First-principles data

Zn$_3$Cd$_3$S$_2$Se$_4$ (space group P3m1) by PBEsol -> lowest zone-center optical phonon frequency (negative if imaginary) 25.19 1/cm
Al$_2$SrS$_4$ (space group I422) by PET-OMat-S (machine-learned potential) -> mean atomic volume 24.0 Å³ per atom